Relaxed structures from a DFT study of these cases:
- an O vacancy with added H and OH near the interface of SiO2 on Si(001) (model 2)
- an O vacancy near the interface of SiO2 on Si(001) (model 2)

They can include metastable forms and reference structures, such as a clean host or a free molecule. Learned potentials proposed many of the starting structures, and made any amorphous part.

A periodic cell (H8O84Si167), relaxed in r2SCAN:
259
Lattice="12.1738 0 0 0 12.1738 0 0.0833 -0.0539 29.9199" pbc="T T T"
H 12.125 8.19 0.051
Si 9.075 6.951 0.183
Si 7.034 10.751 0.525
O 7.855 7.933 0.639
Si 4.111 5.241 0.653
Si 0.936 0.41 0.806
O 8.608 5.574 0.897
O 3.839 6.788 1.043
H 3.531 1.234 1.081
Si 10.065 3.011 1.08
Si 11.163 7.759 1.079
O 2.041 11.42 1.13
Si 4.916 1.761 1.2
Si 0.027 4.1 1.22
Si 10.908 11.647 1.243
Si 7.313 8.838 1.917
O 2.974 9.095 1.872
Si 6.142 0.052 2.198
Si 8.729 4.595 2.209
Si 1.13 2.332 2.292
Si 4.732 3.755 2.359
Si 3.528 7.644 2.4
Si 2.505 10.56 2.442
Si 9.912 1.151 2.466
Si 12.046 6.072 2.457
Si 10.983 9.658 2.451
Si 6.734 4.274 3.519
Si 5.578 7.996 3.487
Si 7.92 0.664 3.623
Si 9.02 9.19 3.605
Si 4.345 11.494 3.6
Si 2.952 3.002 3.671
Si 1.786 6.675 3.696
Si 10.259 5.462 3.806
Si 0.625 10.223 3.814
Si 11.636 1.812 3.862
Si 6.115 6.123 4.885
Si 3.666 1.158 4.966
Si 7.295 2.479 4.98
Si 2.377 4.834 5.04
Si 9.621 7.351 5.031
Si 4.926 9.709 5
Si 8.476 10.995 5.005
Si 10.955 3.656 5.143
Si 0.033 12.105 5.116
Si 1.204 8.429 5.155
Si 5.472 1.828 6.341
Si 4.273 5.474 6.299
Si 1.876 0.562 6.405
Si 9.098 3.035 6.416
Si 7.84 6.704 6.394
Si 11.482 7.888 6.42
Si 3.085 9.09 6.387
Si 6.688 10.359 6.393
Si 10.318 11.543 6.391
Si 0.6 4.267 6.474
Si 6.079 0.01 7.732
Si 4.855 3.651 7.712
Si 3.656 7.268 7.731
Si 9.726 1.196 7.756
Si 1.228 2.394 7.762
Si 8.481 4.873 7.755
Si 12.122 6.087 7.803
Si 7.259 8.531 7.759
Si 10.914 9.729 7.766
Si 2.457 10.914 7.756
Si 7.91 0.583 9.104
Si 11.569 1.78 9.123
Si 3.034 3.031 9.118
Si 6.664 4.246 9.111
Si 10.302 5.459 9.144
Si 1.808 6.715 9.109
Si 5.439 7.916 9.116
Si 9.089 9.12 9.116
Si 0.593 10.333 9.101
Si 4.261 11.569 9.098
Si 3.629 1.182 10.486
Si 7.272 2.39 10.453
Si 10.932 3.607 10.469
Si 2.404 4.876 10.453
Si 6.066 6.094 10.457
Si 9.706 7.314 10.476
Si 1.187 8.536 10.492
Si 4.832 9.757 10.468
Si 8.514 10.945 10.488
Si 12.174 12.127 10.512
Si 5.457 1.775 11.833
Si 9.099 2.966 11.806
Si 0.575 4.271 11.817
Si 4.239 5.482 11.801
Si 7.882 6.723 11.82
Si 3 9.194 11.845
Si 6.658 10.374 11.807
Si 1.828 0.545 11.897
Si 11.516 7.932 11.853
Si 10.352 11.494 11.884
Si 1.234 2.444 13.142
Si 4.867 3.634 13.129
Si 8.474 4.833 13.08
Si 3.619 7.341 13.108
Si 9.698 1.142 13.203
Si 12.079 6.093 13.18
Si 7.296 8.595 13.16
Si 6.009 12.124 13.242
Si 10.954 9.695 13.341
Si 2.394 10.908 13.386
Si 11.58 1.818 14.449
Si 1.78 6.753 14.418
Si 5.454 7.959 14.437
Si 3.08 3.026 14.495
Si 6.695 4.234 14.47
Si 10.205 5.453 14.504
Si 7.848 0.516 14.573
Si 9.055 9.162 14.654
Si 4.261 11.501 14.75
Si 0.567 10.276 14.839
Si 2.503 4.959 15.678
Si 6.174 6.15 15.71
Si 7.387 2.439 15.822
Si 10.92 3.624 15.791
Si 9.14 7.111 15.823
Si 12.15 0.141 15.983
Si 3.674 1.284 15.974
Si 1.271 8.302 16.133
Si 4.926 9.576 16.081
Si 8.481 10.982 16.116
O 7.638 6.634 16.362
Si 0.547 4.527 16.937
Si 4.175 6.034 17.009
H 9.921 7.302 17.046
Si 10.108 0.231 17.194
Si 5.588 1.997 17.206
Si 9.336 2.547 17.175
Si 1.775 0.932 17.322
Si 3.352 8.287 17.321
Si 6.779 9.969 17.523
Si 0.386 6.718 17.771
O 5.373 3.355 18.08
H 2.146 11.995 18.233
O 6.098 0.875 18.265
Si 1.466 3.034 18.468
O 9.118 3.261 18.656
Si 4.286 4.414 18.659
O 11.339 7.265 18.706
O 10.631 9.86 18.685
O 1.621 6.38 18.822
O 2.934 3.564 18.948
O 3.211 8.703 18.926
Si 6.022 11.614 18.995
Si 10.674 11.412 19.208
Si 7.342 8.411 19.337
O 8.924 7.991 19.438
Si 10.479 8.427 19.419
O 6.385 7.079 19.451
O 4.517 11.445 19.585
H 1.501 6.742 19.714
O 0.569 2.927 19.813
O 12.16 11.742 19.803
O 4.85 4.981 20.067
Si 8.966 3.062 20.256
O 7.006 11.605 20.283
O 9.635 11.649 20.44
Si 3.122 8.444 20.524
O 8.146 1.714 20.555
Si 5.469 6.369 20.608
H 7.036 9.176 20.564
O 2.373 0.087 20.832
O 10.405 2.881 20.949
O 11.144 8.671 20.877
Si 8.261 0.159 20.976
O 8.227 4.323 20.956
O 4.234 7.359 20.995
O 1.607 7.978 20.969
Si 3.721 11.37 20.984
Si 11.98 2.756 21.21
Si 0.794 12.123 21.16
O 3.364 9.827 21.299
Si 0.146 7.944 21.715
O 0.197 1.305 21.799
O 11.88 6.391 21.76
O 6.387 5.954 21.884
O 0.67 10.958 22.25
O 4.635 11.874 22.208
O 0.202 3.862 22.302
Si 7.354 4.706 22.275
H 8.201 0.001 22.429
O 6.545 3.373 22.732
Si 12.078 5.305 22.935
O 0.164 8.639 23.179
O 8.267 5.141 23.547
Si 0.074 10.222 23.542
O 1.191 5.808 23.747
Si 4.629 0.047 23.782
O 10.732 10.747 23.763
O 4.95 1.615 23.892
O 10.825 5.338 23.939
Si 6.147 2.651 24.127
O 3.167 11.887 24.389
Si 9.468 4.777 24.578
O 5.745 11.41 24.606
O 9.644 3.17 24.723
O 7.403 1.859 24.793
O 8.239 10.651 24.773
O 5.6 6.391 24.937
O 6.348 8.897 24.939
O 0.978 10.517 24.856
O 3.276 5.157 25.013
Si 9.764 11.095 25.015
O 5.606 3.789 25.127
O 9.723 0.535 25.227
Si 1.699 5.388 25.206
Si 6.756 10.406 25.34
Si 8.899 1.919 25.425
Si 4.787 5.113 25.505
Si 2.406 10.977 25.478
O 0.992 3.971 25.604
Si 6.068 7.622 25.871
O 3.315 9.698 25.874
O 9.225 5.458 26.034
O 1.352 6.603 26.223
O 10.353 10.167 26.199
O 2.92 2.456 26.602
O 7.407 7.245 26.693
O 0.46 1.551 26.808
Si 1.38 2.909 26.776
O 4.894 7.938 26.938
O 2.174 11.764 26.867
O 8.805 2.239 27.004
O 6.691 10.551 26.97
O 4.764 5.199 27.12
H 3.629 2.692 27.21
Si 8.308 6.025 27.245
Si 3.751 9.011 27.285
O 12.052 8.495 27.486
Si 1.13 7.43 27.602
Si 11.157 9.865 27.558
Si 0.923 0.229 27.661
O 7.336 4.823 27.755
O 12.034 11.2 27.843
O 2.458 8.303 27.946
O 5.449 2.94 28.072
O 1.108 3.701 28.143
O 5.528 0.315 28.242
Si 5.799 4.53 28.151
O 4.426 10.087 28.304
Si 5.849 10.887 28.344
O 9.29 0.151 28.472
Si 8.897 1.723 28.518
O 9.18 6.597 28.492
O 10.02 9.785 28.737
O 0.944 6.286 28.751
Si 5.882 1.692 29.027
O 1.286 0.746 29.156
O 7.477 1.837 29.277
Si 1.319 4.785 29.301
O 9.902 2.643 29.387
O 5.511 5.137 29.614
Si 9.402 11.091 29.561
O 2.901 4.695 29.721

A periodic cell (H8O84Si167), relaxed in r2SCAN:
259
Lattice="12.1738 0 0 0 12.1738 0 0.0833 -0.0539 29.9199" pbc="T T T"
H 12.097 8.185 0.056
Si 9.045 6.966 0.215
Si 7.007 10.757 0.551
Si 4.069 5.248 0.659
O 7.824 7.947 0.665
Si 0.908 0.417 0.815
O 8.574 5.587 0.922
O 3.805 6.797 1.048
H 3.502 1.238 1.102
Si 10.025 3.014 1.078
Si 11.138 7.768 1.095
O 2.016 11.43 1.142
Si 4.887 1.767 1.213
Si 12.16 4.105 1.226
Si 10.883 11.654 1.257
Si 7.285 8.852 1.943
O 2.948 9.108 1.881
Si 6.117 0.065 2.216
Si 8.7 4.599 2.223
Si 1.099 2.343 2.297
Si 4.703 3.766 2.364
Si 3.499 7.655 2.406
Si 9.886 1.161 2.474
Si 12.02 6.078 2.465
Si 10.962 9.668 2.466
Si 2.481 10.573 2.454
Si 6.703 4.287 3.527
Si 5.548 8.011 3.495
Si 7.896 0.679 3.635
Si 8.998 9.204 3.62
Si 4.318 11.51 3.612
Si 2.921 3.018 3.675
Si 1.758 6.69 3.704
Si 10.233 5.472 3.816
Si 0.601 10.24 3.828
Si 11.608 1.826 3.872
Si 6.09 6.142 4.887
Si 3.639 1.178 4.972
Si 7.27 2.496 4.989
Si 2.353 4.851 5.046
Si 9.6 7.365 5.04
Si 4.9 9.725 5.008
Si 8.455 11.012 5.015
Si 12.183 12.124 5.13
Si 10.931 3.671 5.154
Si 1.181 8.446 5.164
Si 5.446 1.849 6.347
Si 4.25 5.5 6.298
Si 1.855 0.585 6.417
Si 9.07 3.058 6.426
Si 7.814 6.723 6.397
Si 11.459 7.909 6.428
Si 3.062 9.114 6.394
Si 6.663 10.377 6.396
Si 10.293 11.565 6.404
Si 0.575 4.29 6.481
Si 6.052 0.028 7.731
Si 4.838 3.685 7.708
Si 3.633 7.293 7.733
Si 9.695 1.22 7.764
Si 1.207 2.422 7.77
Si 8.456 4.899 7.763
Si 12.1 6.112 7.812
Si 7.238 8.55 7.76
Si 10.892 9.752 7.776
Si 2.443 10.939 7.768
Si 7.872 0.607 9.107
Si 11.541 1.808 9.122
Si 3.022 3.078 9.108
Si 6.638 4.278 9.12
Si 1.787 6.747 9.115
Si 5.416 7.941 9.114
Si 9.063 9.143 9.119
Si 0.577 10.362 9.104
Si 4.249 11.594 9.117
Si 10.275 5.493 9.15
Si 12.156 -0.015 10.508
Si 3.625 1.242 10.47
Si 7.234 2.415 10.456
Si 10.9 3.638 10.463
Si 2.389 4.913 10.458
Si 6.04 6.131 10.465
Si 9.681 7.346 10.491
Si 1.17 8.568 10.499
Si 4.829 9.772 10.482
Si 8.487 10.97 10.485
Si 9.068 2.981 11.79
Si 0.545 4.316 11.799
Si 4.216 5.531 11.819
Si 7.851 6.754 11.832
Si 2.988 9.226 11.848
Si 6.658 10.382 11.833
Si 1.821 0.633 11.856
Si 5.424 1.83 11.861
Si 11.498 7.972 11.862
Si 10.33 11.509 11.869
Si 1.193 2.504 13.131
Si 8.416 4.837 13.054
Si 3.595 7.382 13.143
Si 5.994 -0.02 13.236
Si 9.689 1.156 13.176
Si 4.819 3.695 13.175
Si 12.032 6.114 13.169
Si 7.328 8.62 13.216
Si 2.416 11.018 13.305
Si 10.948 9.742 13.353
Si 11.543 1.868 14.435
Si 1.712 6.806 14.427
Si 7.858 0.502 14.536
Si 2.985 3.136 14.52
Si 6.671 4.27 14.501
Si 10.143 5.45 14.457
Si 5.448 8.026 14.463
Si 9.116 9.118 14.745
Si 0.617 10.443 14.729
Si 4.233 11.568 14.74
Si 6.208 6.229 15.728
Si 7.368 2.404 15.778
Si 10.797 3.615 15.778
Si 2.407 5.052 15.782
Si 3.623 1.372 15.938
Si 9.25 7.042 15.945
Si 12.126 0.215 15.977
Si 1.293 8.538 15.982
Si 4.887 9.655 16.111
Si 8.48 10.984 16.108
O 7.655 6.717 16.4
Si 0.234 4.928 16.775
H 0.113 8.193 16.811
Si 4.155 6.149 16.97
Si 5.542 2.059 17.136
Si 10.09 0.215 17.199
Si 9.258 2.485 17.176
Si 1.777 0.952 17.336
Si 3.278 8.346 17.316
Si 6.741 10.108 17.543
Si 10.634 6.169 17.607
O 5.454 3.515 17.87
H 2.171 11.998 18.219
O 5.837 1.014 18.337
O 0.513 4.034 18.348
Si 4.402 4.522 18.566
O 8.895 3.062 18.691
O 10.768 9.832 18.681
Si 1.681 2.847 18.804
O 3.065 3.634 18.837
O 11.154 7.209 18.793
H 11.855 4.014 18.873
O 3.067 8.562 18.942
Si 5.975 11.746 19.037
Si 10.699 11.376 19.192
Si 7.265 8.586 19.373
O 6.385 7.202 19.468
O 8.847 8.235 19.538
Si 10.447 8.467 19.49
O 4.519 11.384 19.672
O 12.156 11.802 19.804
O 4.997 4.985 19.994
O 1.209 2.694 20.335
Si 9.176 3.028 20.279
O 7.022 11.921 20.259
O 10.811 3.025 20.424
O 9.617 11.456 20.408
Si 3.047 8.308 20.546
Si 5.535 6.384 20.596
H 6.868 9.354 20.579
O 2.339 0.019 20.942
O 11.148 8.633 20.934
O 8.649 1.681 20.976
O 4.234 7.282 21.002
O 1.58 7.799 21.011
Si 3.678 11.263 21.044
Si 8.37 0.091 21.061
O 8.49 4.272 21.066
Si 0.743 12.048 21.219
Si 12.111 2.657 21.335
O 3.284 9.72 21.283
Si 0.125 7.821 21.732
O 6.516 5.925 21.813
O 11.789 6.281 21.797
O 12.191 1.157 21.926
O 0.602 10.817 22.221
Si 7.458 4.677 22.272
O 4.612 11.707 22.276
O 12.184 3.735 22.509
H 8.217 11.881 22.461
O 6.593 3.357 22.673
Si 12.009 5.256 23.018
O 0.149 8.519 23.21
Si 12.218 10.106 23.548
O 8.267 5.121 23.608
O 1.183 5.74 23.737
Si 4.619 0.009 23.814
O 4.98 1.577 23.797
O 10.709 10.652 23.784
Si 6.164 2.627 24.06
O 10.813 5.38 24.078
O 3.148 11.907 24.433
O 7.414 1.843 24.746
Si 9.455 4.763 24.656
O 5.722 11.413 24.693
O 9.656 3.154 24.756
O 0.974 10.464 24.832
O 8.215 10.631 24.806
O 5.589 6.372 24.921
O 3.269 5.131 25.005
O 6.323 8.884 24.971
Si 9.748 11.058 25.024
O 5.593 3.759 25.054
O 9.723 0.506 25.202
Si 1.693 5.361 25.209
Si 8.896 1.887 25.415
Si 6.738 10.387 25.389
Si 4.787 5.079 25.473
Si 2.381 10.954 25.483
O 0.989 3.949 25.625
Si 6.036 7.594 25.881
O 3.307 9.686 25.878
O 9.194 5.419 26.11
O 1.339 6.589 26.21
O 10.323 10.153 26.23
O 2.898 2.412 26.634
O 7.362 7.208 26.719
O 0.435 1.527 26.815
Si 1.361 2.882 26.796
O 4.849 7.895 26.936
O 2.125 11.72 26.878
O 8.764 2.189 26.995
O 6.688 10.518 27.02
O 4.771 5.155 27.088
H 3.613 2.673 27.225
Si 8.27 6.008 27.299
Si 3.724 8.987 27.289
O 12.02 8.476 27.488
Si 1.1 7.412 27.592
Si 11.127 9.846 27.585
Si 0.89 0.207 27.675
O 7.317 4.793 27.814
O 2.422 8.29 27.943
O 12 11.182 27.875
O 5.416 2.916 28.082
O 1.08 3.674 28.161
Si 5.77 4.505 28.162
O 5.482 0.288 28.261
O 4.407 10.048 28.317
Si 5.82 10.863 28.375
O 9.272 0.133 28.484
Si 8.863 1.701 28.519
O 9.143 6.61 28.526
O 0.901 6.268 28.736
O 9.993 9.766 28.767
Si 5.846 1.667 29.038
O 1.26 0.739 29.163
O 7.442 1.805 29.277
Si 1.278 4.775 29.306
O 9.856 2.639 29.385
O 5.456 5.138 29.606
Si 9.377 11.081 29.581
O 2.857 4.7 29.733

A periodic cell (H8O84Si167, charge +2), relaxed in HSE06:
259
Lattice="12.1738 0 0 0 12.1738 0 0.0833 -0.0539 29.9199" pbc="T T T"
H 12.078 8.169 0.08
Si 9.025 6.958 0.245
Si 7.006 10.751 0.564
Si 4.068 5.255 0.682
O 7.81 7.937 0.703
Si 0.904 0.409 0.837
O 8.568 5.585 0.964
Si 10.018 3.012 1.107
O 3.839 6.801 1.089
Si 11.12 7.76 1.119
H 3.498 1.234 1.171
Si 4.886 1.761 1.246
Si 12.147 4.105 1.248
O 2.016 11.436 1.178
Si 10.884 11.647 1.288
O 2.951 9.108 1.915
Si 7.279 8.856 1.966
Si 6.126 0.059 2.232
Si 1.095 2.344 2.306
Si 8.701 4.595 2.256
Si 4.71 3.767 2.38
Si 3.506 7.66 2.431
Si 9.89 1.157 2.5
Si 12.011 6.077 2.488
Si 10.962 9.66 2.49
Si 2.484 10.572 2.477
Si 6.702 4.284 3.549
Si 5.552 8.018 3.521
Si 8.997 9.205 3.638
Si 4.326 11.509 3.624
Si 7.899 0.676 3.651
Si 2.922 3.017 3.679
Si 1.755 6.689 3.715
Si 10.234 5.471 3.841
Si 0.602 10.236 3.844
Si 11.614 1.828 3.884
Si 6.094 6.142 4.9
Si 3.643 1.179 4.973
Si 7.272 2.493 4.999
Si 2.355 4.849 5.049
Si 4.903 9.729 5.024
Si 8.458 11.012 5.028
Si 9.599 7.368 5.053
Si 12.185 12.123 5.135
Si 10.937 3.67 5.166
Si 1.184 8.443 5.176
Si 5.446 1.848 6.349
Si 4.252 5.498 6.3
Si 1.859 0.585 6.413
Si 9.075 3.055 6.428
Si 7.816 6.724 6.406
Si 11.46 7.909 6.433
Si 3.064 9.115 6.399
Si 6.667 10.379 6.405
Si 10.298 11.564 6.408
Si 0.582 4.292 6.485
Si 6.054 0.03 7.732
Si 4.842 3.683 7.705
Si 3.638 7.292 7.73
Si 9.699 1.219 7.761
Si 1.215 2.421 7.763
Si 8.461 4.896 7.76
Si 12.104 6.113 7.811
Si 7.239 8.553 7.762
Si 10.899 9.753 7.777
Si 2.446 10.941 7.764
Si 7.875 0.61 9.099
Si 11.549 1.807 9.107
Si 3.028 3.071 9.103
Si 6.644 4.273 9.111
Si 10.279 5.491 9.142
Si 1.793 6.746 9.107
Si 5.416 7.943 9.11
Si 9.066 9.15 9.113
Si 0.584 10.363 9.1
Si 4.249 11.596 9.11
Si 7.232 2.412 10.448
Si 10.905 3.631 10.444
Si 2.402 4.912 10.441
Si 6.048 6.129 10.445
Si 12.162 -0.011 10.493
Si 3.629 1.237 10.47
Si 9.682 7.349 10.471
Si 1.186 8.567 10.489
Si 4.83 9.777 10.47
Si 8.487 10.977 10.474
Si 1.822 0.618 11.849
Si 9.075 2.972 11.77
Si 0.56 4.293 11.767
Si 4.234 5.516 11.799
Si 7.852 6.768 11.809
Si 11.499 7.984 11.83
Si 3.001 9.222 11.846
Si 6.649 10.406 11.813
Si 10.332 11.532 11.845
Si 5.427 1.826 11.858
Si 8.41 4.837 13.003
Si 1.207 2.494 13.116
Si 12.06 6.115 13.103
Si 3.66 7.377 13.118
Si 5.987 -0.015 13.238
Si 9.68 1.161 13.175
Si 4.834 3.695 13.168
Si 7.314 8.639 13.177
Si 10.946 9.757 13.31
Si 2.427 11.004 13.309
Si 1.753 6.769 14.345
Si 11.561 1.845 14.413
Si 10.166 5.434 14.371
Si 7.847 0.514 14.537
Si 3.006 3.101 14.507
Si 6.696 4.269 14.485
Si 5.484 8.03 14.482
Si 9.088 9.201 14.678
Si 0.581 10.464 14.712
Si 4.23 11.568 14.748
Si 10.826 3.624 15.722
Si 2.469 5.048 15.727
Si 6.284 6.226 15.716
Si 7.372 2.418 15.781
Si 9.258 7.101 15.758
Si 1.385 8.528 15.856
Si 12.122 0.224 15.995
Si 3.633 1.365 15.963
Si 4.876 9.655 16.112
Si 8.445 11.004 16.118
O 7.775 6.665 16.386
H 12.116 8.082 16.526
Si 0.33 4.844 16.758
Si 4.207 6.132 16.948
Si 11.214 6.83 17.123
Si 10.085 0.214 17.201
Si 5.558 2.052 17.159
Si 9.277 2.522 17.164
Si 1.769 0.974 17.349
Si 3.292 8.297 17.337
Si 6.722 10.093 17.576
O 5.444 3.49 17.917
O 5.898 0.986 18.32
H 2.14 12.039 18.259
O 0.459 4.087 18.372
O 9 3.232 18.633
Si 4.399 4.526 18.57
O 11.182 7.173 18.7
O 10.755 9.775 18.657
Si 1.662 2.874 18.823
O 3.012 3.7 18.752
H 11.836 4.013 18.94
O 3.027 8.488 18.938
Si 5.963 11.74 19.074
Si 10.676 11.325 19.181
O 8.857 8.11 19.439
Si 7.282 8.539 19.376
O 6.351 7.196 19.482
Si 10.435 8.41 19.468
O 4.488 11.423 19.669
O 12.123 11.759 19.786
O 4.935 5.002 20.002
Si 9.211 3.078 20.236
O 6.992 11.903 20.306
O 1.224 2.76 20.354
O 10.849 3.115 20.392
O 9.565 11.377 20.361
Si 5.513 6.378 20.626
Si 3.023 8.289 20.562
H 6.993 9.324 20.596
O 8.71 1.659 20.767
O 2.293 0.013 20.916
O 11.127 8.534 20.899
Si 8.381 0.099 21.026
O 4.223 7.29 21.024
O 1.559 7.778 21.015
Si 3.64 11.274 21.041
O 8.485 4.258 21.061
O 3.25 9.725 21.23
Si 0.704 12.034 21.205
Si 12.113 2.688 21.345
O 6.508 5.891 21.806
O 11.792 6.245 21.825
Si 0.113 7.784 21.755
O 12.148 1.166 21.855
O 0.547 10.822 22.214
Si 7.46 4.654 22.286
O 4.559 11.697 22.277
O 12.171 3.717 22.549
H 8.287 12.003 22.454
O 6.618 3.324 22.673
Si 12 5.239 23.069
O 0.114 8.528 23.195
O 8.275 5.114 23.601
Si 12.197 10.112 23.56
Si 4.609 -0.005 23.822
O 4.989 1.556 23.776
O 1.17 5.736 23.77
O 10.694 10.654 23.809
Si 6.157 2.613 24.067
O 10.797 5.37 24.107
O 3.148 11.907 24.455
Si 9.435 4.761 24.686
O 5.721 11.385 24.664
O 7.398 1.846 24.777
O 9.629 3.155 24.788
O 0.983 10.458 24.811
O 8.206 10.625 24.819
O 5.59 6.365 24.934
O 5.558 3.758 25.018
O 3.257 5.155 25.022
O 6.325 8.87 24.992
Si 9.733 11.057 25.054
O 9.702 0.505 25.215
Si 1.685 5.369 25.247
Si 8.879 1.883 25.449
Si 6.729 10.377 25.399
Si 4.777 5.078 25.477
Si 2.37 10.956 25.499
O 0.986 3.959 25.662
Si 6.023 7.585 25.902
O 3.287 9.691 25.906
O 9.16 5.43 26.124
O 1.318 6.599 26.233
O 10.315 10.157 26.253
O 2.885 2.408 26.639
Si 1.356 2.885 26.827
O 7.334 7.202 26.759
O 0.418 1.542 26.856
O 4.821 7.885 26.934
O 2.09 11.729 26.879
O 8.755 2.174 27.027
O 6.662 10.534 27.022
O 4.774 5.132 27.088
H 3.601 2.639 27.236
Si 8.246 6.004 27.33
Si 3.71 8.98 27.308
O 12.011 8.485 27.516
Si 1.085 7.417 27.616
Si 11.116 9.851 27.611
Si 0.87 0.212 27.698
O 7.304 4.781 27.835
O 11.982 11.189 27.897
O 2.41 8.287 27.963
O 5.398 2.904 28.11
O 1.105 3.676 28.195
Si 5.758 4.489 28.176
O 5.455 0.275 28.297
O 4.407 10.027 28.337
Si 5.807 10.857 28.389
O 9.272 0.137 28.531
Si 8.848 1.697 28.553
O 9.118 6.598 28.56
O 0.885 6.271 28.755
O 9.987 9.77 28.793
Si 5.828 1.654 29.061
O 1.252 0.724 29.188
O 7.422 1.786 29.298
Si 1.267 4.786 29.332
O 9.826 2.643 29.423
O 5.435 5.128 29.612
Si 9.375 11.079 29.612
O 2.83 4.728 29.799
